Computed values

We ran r²SCAN on Rb$_{3}$TlRu$_{2}$O$_{8}$ [P$\bar{3}$m1] and found that its largest spin moment within a sphere is 0.79 μB.
We ran r²SCAN on HfRhIrPt [Pmmm] and found that its nearest neighbours (Hf–Ir) is 2.78 Å and its nearest neighbours (Rh–Pt) is 2.78 Å.
When CaP3O9 [C2221] is calculated with r²SCAN, the hole mass (along a) is 8.8 m_e, the hole mass (along c) is 8.9 m_e and the hole mass (along b) is 11 m_e.
We ran r²SCAN on Ti$_{5}$FeIr$_{6}$ [Immm] and found that its site moments (Fe) is 2.96 μB.
When thulium tritelluride [Cmcm] is calculated with r2SCAN+rVV10, the wavelength (dip in reflectance) is 460 nm and the reflectance (dip in reflectance) is 25 %.
We ran r2SCAN+rVV10 on C$_{16}$H$_{19}$ClFN [P$\bar{1}$] and found that its hole mass (along a) is 1.6 m_e, its hole mass (at 10° from [01−1]) is 40 m_e and its hole mass (at 22° from [011]) is 50 m_e.
We ran r²SCAN on NbB5O10 [P21/c] and found that its electron density of states mass is 8.8 m_e, its effective density of conduction states at 300 K is 6.5e+20 per cm³, its distance to the next conduction band is 0.00 eV, its hole mass is 23 m_e, its hole density of states mass is 13 m_e and its effective density of valence states at 300 K is 1.2e+21 per cm³.
We ran r²SCAN on Ca3Ge5 [P-62m] and found that its interband ε2 (3 eV) is 14 and its interband ε2 (5 eV) is 7.3.
When LaScNi$_{2}$Ge$_{2}$ [P$\bar{3}$m1] is calculated with r²SCAN, the states at the Fermi level per eV per atom of its element (La 5d) is 0.53, the states at the Fermi level per eV per atom of its element (La 4f) is 0.065, the states at the Fermi level per eV per atom of its element (Sc 3d) is 0.26, the states at the Fermi level per eV per atom of its element (Ni 3d) is 0.42, the states at the Fermi level per eV per atom of its element (Ge 4s) is 0.010 and the states at the Fermi level per eV per atom of its element (Ge 4p) is 0.29.
We ran r²SCAN on Y$_{2}$Mg$_{3}$Pd$_{2}$ [C2/m] and found that its states at the Fermi level is 0.51 per eV per atom.
We ran r²SCAN on RbTcO$_{3}$ [P$\bar{1}$] and found that its field gradient Vzz (Rb) is 3.85 ×10²¹ V/m², its field gradient's asymmetry (Rb) is 0.05, its quadrupole coupling size (Rb) is 12.4 MHz, its highest NQR line (Rb) is 6.22 MHz, its field gradient Vzz (Tc) is 7.99 ×10²¹ V/m² and its field gradient's asymmetry (Tc) is 0.90.
When SrLaAuS$_{3}$ [P2$_{1}$/m] is calculated with r2SCAN+rVV10, the volume is 24.9 Å³/atom.
When Mg$_{2}$VO$_{2}$(BO$_{3}$) [Pbam] is calculated with r2SCAN+U, the largest spin moment within a sphere is 1.52 μB and the best other order less best altermagnet is -0.6 meV per magnetic atom.
We ran r2SCAN+U on Ca$_{15}$NiIr$_{4}$O$_{24}$ [P2] and found that its states at the Fermi level per eV per atom of its element (Ca 3d) is 0.011, its states at the Fermi level per eV per atom of its element (Ni 3d) is 0.009, its states at the Fermi level per eV per atom of its element (Ir 5d) is 0.59 and its states at the Fermi level per eV per atom of its element (O 2p) is 0.065.
We ran r2SCAN+U on mullite-type PrMn$_{2}$O$_{5}$ and found that its bulk modulus is 167 GPa.
We ran r2SCAN+rVV10 on C$_{12}$H$_{20}$CuN$_{12}$Na$_{2}$O$_{18}$ [P$\bar{1}$] and found that its electrons per atom (filled shells, N 2p) is 3.8, its band centre from the valence band top (filled shells, N 2p) is -5.61 eV, its electrons per atom (filled shells, H 1s) is 0.4 and its band centre from the valence band top (filled shells, H 1s) is -7.80 eV.